Calculated properties

Formula; Functional; Remark; Electron barrier [eV]; Hole barrier [eV]
ReSi on top of AlGaAs2 (001); r2SCAN with HSE06 band edges; this method failed its lab check; 1.10; 0.64
β-BaCu4S3 (010) with a cubic ScAs (100) overlayer; r2SCAN+rVV10 with HSE06 band edges; this method failed a lab check: a barrier's change between two metals on one substrate; 0.08; 0.79